ordinary-density a-SiO$_2$ constructed with a bond-switching algorithm, reaction Si-O + H2O → Si-OH + H-O of one molecule with one Si-O bond, for one 1.64 Å Si–O bond selected for low product energy, attacked Si coordinated by 4 O, leaving O by 2 Si, Si–O–Si angle 143° / r2SCAN+rVV10 (remark: this method missed its lab check on reaction energies; the glass is a bond-switching model) / reaction energy ΔE referenced to the isolated molecule and the bare glass, negative if favorable: -0.96 eV